Simulation summary

tetragonal KLiMgS<sub>2</sub> (I-4m2, tetragonal) | PBEsol | a-axis length 4.064 angstrom | c-axis lattice parameter 13.18 angstrom | ρ<sub>calc</sub> 2.052 g cm⁻³ | average nearest-neighbor distance 2.647 angstrom
rhombohedral AuCa2N (R-3m) | r2SCAN | electron band mass 0.17 m_e